Calculated properties

Compound  Case  Functional  Remark  Result
gaseous TiF4(NH3)  name: amminetetrafluorotitanium  CCSD(T)//ωB97X-D3(BJ)  not checked against measurements  IP_vert 12.91 eV; adiabatic IE to a weakly bound cationic complex of fragments 10.39 eV; vertical electron affinity 0.17 eV; adiabatic electron affinity 1.11 eV
the reactant complex of the gas-phase abstraction Nb(N(CH3)2)5 + OH → Nb(CH3NCH2)(N(CH3)2)4 + H2O  doublet  PBE0-D3(BJ)//ωB97X-D3(BJ)  not checked against measurements  enthalpy relative to the separated reactants at 298 K -195.3 kJ mol⁻¹